Computed values

r2SCAN meta-GGA run on Sb2AsTe (C2/m) finished: average DOS within approximately ±0.4 eV of the Fermi level = 0.548 states/eV per atom, Voigt–Reuss–Hill shear modulus = 14.46 GPa, Young's modulus E in the Hill approximation = 40.26 GPa, maximum zone-centre vibrational frequency of the computational cell = 146.0 1/cm, energy relative to the R3̄m ordering = 29.93 meV atom⁻¹, Poisson's ratio (Voigt–Reuss–Hill average) = 0.392
SevenNet-0 (machine-learned potential) run on ZrSc₄O (C2/c), +4.5% [100] uniaxial strain finished: strain-induced change in total energy = -2.066 meV atom⁻¹, uniaxial stress (tension positive) = -1.021 GPa
HISS run on AlAu₂Mn (Pmmm) finished: computed band-gap energy = 0.0 eV
optB88-vdW run on Si₂C₃ (Imma) finished: average DOS within approximately ±0.2 eV of the Fermi level = 0.226 states/eV per atom
HSE06+D3(BJ) run on In₂Sr₃O₄Te₂ (R3̄m), 1.5 GPa (remark: doubtful: it relaxed to a cell whose proportions differ from the given one's by over 8%) finished: atomic volume = 19 Å³/atom
DFT (PBEsol) run on NiCo₄InSe₈ (F4̄3m) finished: bulk modulus B = 103 GPa
r²SCAN+D3(BJ) run on InPd₆V (P4/mmm), 2.5 GPa finished: average DOS within approximately ±0.2 eV of the Fermi level = 0.594 states/eV per atom, electron spin polarization in an energy window around E_F = 39.84 %, largest single-site spin moment (m_max) = 1.420 μ_B
DFT (PBEsol) run on Zn₆NiMn (I4/mmm), 6 GPa finished: spectral reflectance at 589 nm = 52.38 %, n at 589 nm = 2.507, k at 589 nm = 2.960, n at 193 nm = 0.985, k at 193 nm = 2.201
DFT (PBEsol) run on SnSi₆C₃Ge₄ (Cm), +1.5% [100] uniaxial strain finished: atomic volume = 16 Å³/atom
r2SCAN meta-GGA run on ordered Ba₁.₅Sr₀.₅MgSi₂O₇ (Cm), +1% [010] uniaxial strain finished: atomic volume = 15 Å³/atom
r2SCAN meta-GGA run on Pb2Hg2SeTe3 (Cm) (remark: doubtful: the gap is so narrow that the bands may be inverted) finished: m_e* = 0.14 mₑ
DFT (PBEsol) run on ordered Cs₀.₂₅K₀.₂₅Na₀.₅CdP (I4mm) (remark: doubtful: the gap is so narrow that the bands may be inverted) finished: m_e* = 0.06 mₑ